[r2SCAN meta-GGA] BaPd2Al [No. 166]: modulus of the palladium nuclear quadrupole coupling e²Qq/h = 114 MHz, highest nuclear quadrupole resonance frequency of palladium = 34.2 MHz, V_zz(Al) = 3.30 ×10²¹ V/m², Al-site field-gradient asymmetry parameter = 0.00, modulus of the aluminum nuclear quadrupole coupling e²Qq/h = 11.7 MHz, highest nuclear quadrupole resonance frequency of aluminum = 3.51 MHz
[r2SCAN meta-GGA] SrCF [C2/m]: stiffness coefficient c44 = 11.6 GPa, stiffness coefficient c55 = 38.8 GPa, stiffness coefficient c66 = 24.4 GPa, stiffness coefficient c15 = -11.1 GPa, stiffness coefficient c25 = -2.3 GPa, stiffness coefficient c35 = -10.0 GPa
[r2SCAN+U] Cs3NaPu2Br9 [P-3m1]: Cs 5p PDOS per atom integrated over occupied states = 6.0, barycentre of the filled part of the Cs 5p band referenced to the Fermi energy = -10.20 eV, Pu 6d PDOS per atom integrated over occupied states = 1.7, Pu 5f PDOS per atom integrated over occupied states = 5.6, barycentre of the filled part of the Pu 5f band referenced to the Fermi energy = -1.41 eV, Br 4p PDOS per atom integrated over occupied states = 5.5
[r2SCAN shifted to the HSE06 gap] FrZnGaF6 [Imma]: n(0) = 1.50, high-frequency dielectric constant = 2.25, real part of the complex refractive index at 589 nm = 1.51, long-wavelength birefringence = 0.005, Δn at 589 nm = 0.005, ν_d = 93
[HSE06 hybrid DFT] Cu2NiTaO6 [No. 1]: size of the largest magnetic moment inside any nickel atomic sphere = 1.71 μB, size of the largest magnetic moment inside any copper atomic sphere = 1.00 μB, size of the largest magnetic moment inside any oxygen atomic sphere = 0.24 μB
[r2SCAN meta-GGA] La3CuSnS7 [P63]: V_zz(La) = 9.22 ×10²¹ V/m², La-site field-gradient asymmetry parameter = 0.96, modulus of the lanthanum nuclear quadrupole coupling e²Qq/h = 45.9 MHz, highest nuclear quadrupole resonance frequency of lanthanum = 8.86 MHz, V_zz(Cu) = 7.92 ×10²¹ V/m², Cu-site field-gradient asymmetry parameter = 0.00
[r2SCAN+rVV10] C4H9NO4S [No. 7]: effective electron mass at 12° to the c direction = 1.8 m0, electron effective mass at 12° from the normal to the bc plane = 3.2 m0, electron effective mass along [010] = 5.0 m0
[r2SCAN meta-GGA] Hf2MoRu [No. 123]: V/N = 17.5 Å³ per atom
[r2SCAN meta-GGA] CrPd5Cu4 [P4/mmm]: stiffness coefficient c11 = 187 GPa, stiffness coefficient c12 = 151 GPa, stiffness coefficient c13 = 161 GPa, stiffness coefficient c33 = 182 GPa, stiffness coefficient c44 = 108 GPa, stiffness coefficient c66 = 98.2 GPa
[r2SCAN meta-GGA] SrIn2Ge2 [No. 164]: free-carrier plasma energy without interband screening = 1.58 eV, lowest bare plasma energy over all polarisations = 1.12 eV, lowest volume plasmon energy E_p = 12.50 eV, fraction of incident sunlight absorbed by an opaque specimen = 52 %, visible light transmission (VLT) through a 10 nm film = 18 %, width of the photon-energy range with hyperbolic dispersion = 0.00 eV
[r2SCAN meta-GGA] FePd3Cu2 [P4/mmm]: ε_2^inter(0.5 eV) = 28, ε_2^inter(0.75 eV) = 37, ε_2^inter(1 eV) = 41, ε_2^inter(1.25 eV) = 46, ε_2^inter(1.5 eV) = 39, ε_2^inter(2 eV) = 22
[r2SCAN meta-GGA] Hf2PTe [No. 194]: reflectance dip wavelength = 420 nm, reflectivity at the bottom of the spectral dip = 34 %
[r2SCAN meta-GGA] NbRuPtGa [No. 119]: mean atoms-in-molecules (AIM) charge on Nb = 1.41 e, mean atoms-in-molecules (AIM) charge on Ru = -0.58 e, mean atoms-in-molecules (AIM) charge on Pt = -1.15 e, mean atoms-in-molecules (AIM) charge on Ga = 0.32 e
[r2SCAN+U+rVV10] Be2CoBr6 [No. 15]: V/N = 26.2 Å³ per atom
[r2SCAN+U] CaMnO3 (calcium manganite) [No. 63]: V/N = 10.3 Å³ per atom
[r2SCAN meta-GGA] Ag2Au [No. 12]: density of states at the Fermi level = 0.26 per eV per atom